{"formula": "3C-SiC", "sg": "F-43m", "case": "vacancy of Si next to interstitial H, in its lowest form at each charge", "xc": "DFT-HSE06", "remark": "the spin is unsure; not checked against measurements", "formation energy relative to the unstrained crystal at -1.5% hydrostatic volume strain, defect charge 0 [meV]": 83, "formation energy relative to the unstrained crystal at +1.5% hydrostatic volume strain, defect charge 0 [meV]": -93, "change in defect formation energy at -2% biaxial strain in the (001) plane, most favorable orientation, charge state 0 [meV]": 75, "change in defect formation energy at +2% biaxial strain in the (001) plane, most favorable orientation, charge state 0 [meV]": -228, "change in defect formation energy at -1% strain under uniaxial stress along [110] for charge state 0, most favorable orientation [meV]": 19, "change in defect formation energy at +1% strain under uniaxial stress along [110] for charge state 0, most favorable orientation [meV]": -56}
{"formula": "COH adsorbed on Si-terminated ZrSi2(021) (c < a < b)", "xc": "RPBE//rev-vdW-DF2", "remark": "the same calculation in rev-vdW-DF2 missed its lab check", "formation energy referenced to gas-phase CH4, H2O and H2 [eV]": 2.47}
{"formula": "bare Al(111)", "case": "surface Al atom (bonded to 8 Al, and to F of the adsorbate; 0.1 Å above the adsorbate-free surface's top heavy atom) beside the adsorbed product of the step WF5* → WF4* + F* (earlier: WF6 dissociates at its bond to F), coverage 0.91 per nm²", "xc": "PBEsol ΔSCF on r2SCAN+rVV10 geometries", "remark": "its lab check passed, but had no case like this; not fully relaxed in its magnetic state; may be in another magnetic state; the product may have lower forms", "Al 2p3/2 core-level binding energy relative to E_F (calibrated against one experimental peak) [eV]": 73.08, "aluminum 2p3/2 core-electron binding energy shift (ΔCEBE) from the same level in the substrate [eV]": 0.44}
{"formula": "GaN", "case": "defect pair of an O substitutional on N and a Li substitutional on Ga, charge 0, spin 1/2, about Cs symmetry, nucleus: N with 4 Ga at 1.95 to 1.96 Å, 2.99 Å from the atom with the most spin, mean of 2 alike", "xc": "DD-PBE0 on HSE06 geometries", "isotropic part of the nitrogen-14 hyperfine tensor [MHz]": 3.54, "nitrogen-14 anisotropic hyperfine parameter (A∥ − a)/2 [MHz]": 2.67, "¹⁴N nuclear quadrupole coupling constant [MHz]": 0.25, "Voronoi spin population of the atom [electrons]": 0.047}
{"formula": "N vacancy near the interface of SiO2 deposited on the polar faces of GaN", "case": "Ga-face GaN(0001)/SiO2, interface no. 1, 3.9 Å on the GaN side", "xc": "TASK", "remark": "one site in one model; the same calculation in HSE06 missed its lab check", "+3/+1 CTL relative to the GaN VBM [eV]": 0.03, "+1/0 CTL relative to the GaN VBM [eV]": 2.42, "0/-1 CTL relative to the GaN VBM [eV]": 2.34}
{"formula": "HCO adsorbed on Ru(0001) precovered with 2.9 tmm per nm²", "case": "1.02 nm² cell, tmm: trimethylenemethane", "xc": "optB88-vdW//rev-vdW-DF2", "remark": "the same calculation in rev-vdW-DF2 missed its lab check on clean surfaces; an adsorbed state may be short-lived", "formation energy referenced to gas-phase CH4, H2O and H2 [eV]": 1.43, "change in E_ads with respect to the pristine surface (positive = less strongly bound) [eV]": 0.30}
{"formula": "the reaction AlH2(Me-amd)* → AlH(Me-amd)* + H* on Co(0001)", "case": "Me-amd: N,N'-dimethylacetamidinate", "xc": "RPBE//rev-vdW-DF2", "remark": "this method puts whole depositions too far uphill", "ΔE of reaction with adsorbates at infinite separation [eV]": -1.50}
{"formula": "bare Mo(110)", "case": "surface Mo atom (bonded to H and 10 Mo; level with the adsorbate-free surface's top heavy atom; one of 2 alike) beside reacted SiH2(NHtBu)2 (split into C8H21N2Si (on Mo) and H (on Mo)), coverage 0.65 per nm²", "xc": "r2SCAN on r2SCAN+rVV10 geometries", "remark": "other products may be lower", "ground-state partial charge on Mo from Bader analysis [e]": 0.09, "final-state partial charge on Mo from Bader analysis, including the charge of the core hole [e]": -0.35}
{"formula": "NaCl", "sg": "Fm-3m", "case": "cleavage on the (100) plane, cut between atomic planes 2.80 Å apart, with Na and Cl outermost on both sides", "xc": "DFT-r2SCAN", "unrelaxed separation energy at an opening displacement of 0.39 Å [J/m²]": 0.091}
{"formula": "amorphous SiO2 sandwiched between Ru(0001) electrodes with 1.1 additional O atoms/nm²", "case": "O atom (bonded to 1 Si at 1.60 Å and 1 Ti at 1.85 Å with an angle of 140°; bonded to the added Ti; 3.4 Å into the amorphous SiO2 from the electrode's outer plane) at Ti on Si's site (2.6 Å into the amorphous SiO2 from the electrode's outer plane) in a stack", "xc": "LAK ΔSCF on r2SCAN geometries", "remark": "atoms' shifts narrowly missed their lab check; one small model of the interface", "O 1s core-level shift (CLS) referenced to the same atom in the defect-free cell [eV]": -1.35}
{"formula": "solid Co(C6H12N3OS)3 (C6H12N3OS has SMILES CN(C)C(=O)N=C([S-])N(C)C)", "case": "P21/c phase, molecular solid, 4 formula units in each primitive cell", "xc": "PBE0-D4//rev-vdW-DF2", "remark": "the same calculation in rev-vdW-DF2 missed its lab check on differences between like compounds", "sublimation energy excluding zero-point and thermal contributions [kJ mol⁻¹]": 185.3, "estimated sublimation enthalpy ΔH_sub at 298 K (static ΔE_sub − 2RT) [kJ mol⁻¹]": 180.3, "dispersion component (D4) of the static energy of sublimation [kJ mol⁻¹]": 191.1}
{"formula": "Ir", "sg": "Fm-3m", "case": "W impurity on the (111) surface, surface: vicinal (332) (unreconstructed), step: B (close-packed, triangular microfacet), terrace width: 12.5 Å, coverage: 1 W/8.1 Å of step, configuration: step-attached adatom", "xc": "r2SCAN+rVV10 on rescaled PBEsol geometries", "μ(W) [μB]": 0.0}
{"formula": "amorphous InZnO_x (In/Zn = 1/2)", "case": "Zn atom (bonded to 4 O; to 5 O without the defect; 2.43 Å from the defect) at an O vacancy holding two H (charge 0; as two H on metals; the missing O was bonded to 2 In and 2 Zn; nearest metals In at 2.1 Å, Zn at 2.2 Å, Zn at 2.4 Å, In at 2.8 Å and Zn at 3.0 Å)", "xc": "HSE06 on r2SCAN geometries", "remark": "such values missed their lab check; a learned potential made the glass; includes a lasting rearrangement of the glass", "zinc-67 quadrupolar coupling C_Q [MHz]": 33.2}
{"formula": "solid Pb(C4H10NS)2 (C4H10NS has SMILES CN(C)CC[S-])", "case": "molecular crystal, space group P212121, 4 formula units per primitive cell, an ordered model of a disordered crystal", "xc": "rev-vdW-DF2", "remark": "this method missed its lab check on differences between like compounds", "ΔZPVE (solid → vapor) [kJ mol⁻¹]": -1.8}
{"formula": "SiF3 adsorbed on Si-terminated tetragonal WSi2(112) precovered with 9.6 F per nm²", "case": "1.24 nm² cell", "xc": "r2SCAN+rVV10//rev-vdW-DF2", "remark": "the same calculation in rev-vdW-DF2 missed its lab check on clean surfaces; the surface itself rearranges; the layer rearranges into a higher form than its reference, and a lower one may exist; an adsorbed state may be short-lived; may include a further rebuilding of the surface", "formation energy referenced to gas-phase HF, SiH4 and H2 [eV]": -3.95, "change in E_ads with respect to the pristine surface (positive = less strongly bound) [eV]": 1.04}
{"formula": "additional nickel atom in the amorphous GeSe matrix", "case": "charge state 0, averaged over the lowest-energy site in each cell", "xc": "DD-PBE0 on r2SCAN geometries", "remark": "not checked against measurements; a learned potential made the glass", "solution energy relative to a free nickel atom [eV]": -4.49}
{"formula": "HfO2/SiO2 on Si0.75Ge0.25(001) strained to Si", "case": "Si atom (bonded to 1 H at 1.48 Å, 2 Si at 2.35 Å and 1 Ge at 2.39 Å; bonded to the added H; 1.6 Å into the Si0.75Ge0.25 from the Si0.75Ge0.25/SiO2 interface at the channel's upper face) at a Si vacancy with added 2 H (charge -1; spin moment 1 μB; 2.5 Å into the Si0.75Ge0.25 from the Si0.75Ge0.25/SiO2 interface at the channel's upper face) in a stack", "xc": "PBEsol ΔSCF on HSE06 geometries", "remark": "atoms' shifts narrowly missed their lab check; one small model of the interface; the alloy is an ordered stand-in; the frozen core made Si's shifts 12% too large in test molecules", "initial-state contribution to the Si 2p core-level shift relative to the same atom without the defect [eV]": -0.54, "final-state (screening) contribution to the Si 2p binding energy shift relative to the same atom in the defect-free structure [eV]": 0.19}
{"formula": "baddeleyite (ZrO2)", "case": "W substitutional on Zr, charge -1, spin 3/2, about C1 symmetry, nucleus: O with 3 Zr at 2.14 to 2.25 Å and 1 W at 2.15 Å, 2.15 Å from the atom with the most spin", "xc": "PBEsol on HSE06 geometries", "¹⁷O isotropic hyperfine coupling constant [MHz]": 1.41, "¹⁷O dipolar hyperfine coupling T (A∥ = a_iso + 2T) [MHz]": 1.23, "¹⁷O quadrupole coupling constant [MHz]": -1.82, "Voronoi spin population of the atom [electrons]": 0.080}
{"formula": "amorphous multicomponent oxide with In, Ga and Zn cations in a mole ratio of 5:1:6", "case": "O atom (bonded to 1 In and 2 Zn; 3.54 Å from the defect) at interstitial H (charge +1; as a hydroxyl; nearest metals In at 2.6 Å, In at 2.6 Å, Zn at 2.7 Å, Zn at 2.7 Å and In at 3.0 Å)", "xc": "LAK on r2SCAN geometries", "remark": "such values missed their lab check; a learned potential made the glass", "¹⁷O NMR quadrupolar coupling parameter C_Q [MHz]": 3.62}
{"formula": "ordered In0.5Al0.5P", "sg": "P-4m2", "case": "Mo substitutional on Al", "xc": "DD-RSH-CAM", "nearest-neighbour Mo–P distance, charge state +1 [Å]": 2.38, "off-centre displacement of the Mo atom at charge +1 [Å]": 0.01, "nearest-neighbour Mo–P distance, charge state 0 [Å]": 2.43, "off-centre displacement of the Mo atom at charge 0 [Å]": 0.14, "nearest-neighbour Mo–P distance, charge state -1 [Å]": 2.47, "off-centre displacement of the Mo atom at charge -1 [Å]": 0.05}
{"formula": "layered hexagonal (held flat) AlN with Ca on 16.7% of the cation sites and Ti on 16.7% of the cation sites", "case": "clamped to the wurtzite phase's (0001) plane at -1% biaxial strain, one quasi-random Al32Ca8Ti8N48 cell", "xc": "DFT-PBEsol", "remark": "not checked against measurements", "a-axis length [Å]": 3.222, "lattice constant c [Å]": 4.558}
{"formula": "bare amorphous-InGaZnO4 surface", "case": "band of the umbrella of CH3 bonded to Al (one mode per cell) at the reacting site after the step AlMe2* → AlMe* + Me* (earlier: AlMe3 monomer dissociates at its bond to Me), 1.2 nm² supercell", "xc": "DFT-PBEsol", "remark": "such values missed their lab check in r2SCAN+rVV10; one small patch, and a learned potential made the glass; the product may have lower forms", "harm. freq. [cm^-1]": 1150}
{"formula": "rutile SnO2", "sg": "P4_2/mnm", "case": "defect pair of a Ga substitutional on Sn and a F substitutional on O, charge-state-specific ground-state geometry", "xc": "DFT-HSE06", "remark": "the supercell may bias an open shell's anisotropy; not checked against measurements", "ε(+1/0) − E_VBM at ΔV/V = -1.5% (hydrostatic) [eV]": 0.355, "ε(+1/0) − E_VBM at ΔV/V = +1.5% (hydrostatic) [eV]": 0.407, "(+1/0) charge transition level above the VBM at -2% biaxial strain in the (001) plane [eV]": 0.360, "(+1/0) charge transition level above the VBM at +2% biaxial strain in the (001) plane [eV]": 0.408, "thermodynamic transition level ε(+1/0) relative to the valence band maximum, uniaxial stress along [100] giving -1% strain [eV]": 0.382, "thermodynamic transition level ε(+1/0) relative to the valence band maximum, uniaxial stress along [100] giving +1% strain [eV]": 0.386}
{"formula": "clean anatase TiO2(101)", "case": "C atom (bonded to 3 H and N; one of 2 alike) of intact adsorbed HNMe2, surface concentration Γ = 0.86 nm⁻²", "xc": "HSE06 ΔSCF on r2SCAN+rVV10 geometries", "E_B(C 1s) (adsorbate-free surface E_vac = 0, calibrated to one experimental line) [eV]": 291.43}